Within DFT-r2SCAN, MnPdP2O7 [C2/c] is found to have a largest local magnetic moment (spin contribution) of 4.590 Bohr magnetons. GaAl2BAs4 [Cm] (+2.4% uniaxial strain along [100]) was studied in DFT (LDA), where its electron band mass equals 0.21 m0. VCoSi [Pnma] (+3% biaxial strain in the (001) plane, other dimensions held) was studied in DFT-PBEsol, where its ⟨dNN⟩ equals 2.350 Å, its smallest first-neighbour distance of cobalt equals 2.260 Å and its longest Co bond length in the first coordination shell equals 2.298 Å. NbTa2N3 [No. 189] ((0001) in-plane biaxial strain of -1%) was studied in AM05, where its calculated band-gap energy equals 0.00 eV. A two-dimensional structure of SnTiS4 was studied in rSCAN, where its electron affinity χ equals 6.48 eV. SiSn [P3m1] was studied in DFT-PBE, where its volume per atom equals 27.9 Å3/atom. Within DFT-PBEsol, Cd3F2Br4 [No. 139] ((001) in-plane biaxial strain of +1.6%) is found to have a strain along the (001) plane normal of -0.382 %. Within DFT-PBEsol, ZrAlCN [No. 123] is found to have an electronic density of states near the Fermi level (within about 0.2 eV) of 0.245 states/eV per atom. Measurements on InTe (I4/mcm) find a formation enthalpy of -17.2 kcal/mol (298 K). Within DFT-r2SCAN, InTe-I is found to have a heat of formation of -0.39 eV/atom. Ti2ScKO6 [No. 38] was studied in DFT-PBEsol (remark: doubtful), where its electron band mass equals 2.17 m0. Within LAK, PbZnAc2 [No. 225] is found to have an electronic density of states near the Fermi level (within about 0.2 eV) of 0.777 states/eV per atom and a ⟨vF⟩ of 4.500 10⁵ m/s. ordered ScIn0.5Ga0.5O3 [No. 146] was studied in DFT-PBE, where its Debye temperature from elastic constants equals 537.9 K.